Simulation summary

Calculations on wurtzite AlN with Mg on 4.17% of the cation sites and Hf on 4.17% of the cation sites (stress-free, one quasi-random Al44Mg2Hf2N48 cell, uniform polarization reversal through the layered hexagonal structure) with PBEsol (remark: the same calculation in r2SCAN+rVV10 missed its lab check; real films switch at far lower fields) yield an intrinsic coercive field from the path's steepest slope (forward) of 22.9 MV/cm and an intrinsic coercive field from the path's steepest slope (backward) of 22.5 MV/cm.